Calculated properties

Task: estimate the MACE-MPA-0 (machine-learned potential) result for CO2 [P3_121] (at a pressure of 4 GPa).
Answer: enthalpy relative to the P41212 phase 84.57 meV atom⁻¹

Task: estimate the r²SCAN result for stishovite (SiO2) [P42/mnm] (at 4 GPa) (remark: doubtful: it includes the strain energy of another functional's geometry).
Answer: enthalpy relative to the P41212 phase -1.70 meV atom⁻¹